InAs2O6 [P21/c]
functional: hybrid DFT (HSE06)
theoretical band gap: 4.03 eV

monoclinic YPaO4 [C2/m, monoclinic]
functional: HSEsol
theoretical direct band gap: 4.55 eV
volumetric mass density: 8.49 g/cm^3
energy above the convex hull of competing phases: 15 meV/atom

Ti2TaO6 [P42/mnm]
functional: DFT (r2SCAN)
volumetric mass density: 6.26 g/cm^3
energy above the convex hull of competing phases: -5 meV/atom
cohesive energy of the solid: 7.03 eV/atom
N(E_F): 0.17 per eV per atom

monoclinic ordered Ga1.5Al0.5O3 [Cm, monoclinic]
functional: DFT (r2SCAN)
mean atomic volume: 10.2 Å³/atom

(0001) hexagonal Ti3Ga2N2 surface [P63/mmc, hexagonal]
functional: DFT (r2SCAN)
vacuum work function: 4.28 eV

LiY2AsO6 [P21/c]
functional: DFT (r2SCAN)
magnetization M: 0.00 μ_B/atom

rhombohedral Ni2InRhO6 [R3, rhombohedral]
functional: DFT (r2SCAN)
magnetization M: 0.20 μ_B/atom

rhombohedral Zn16Hf15WO48 [R3, rhombohedral]
functional: hybrid DFT (HSE06)
theoretical band gap in the presence of spin-orbit coupling: 1.75 eV
volumetric mass density: 8.39 g/cm^3
energy above the convex hull of competing phases: 87 meV/atom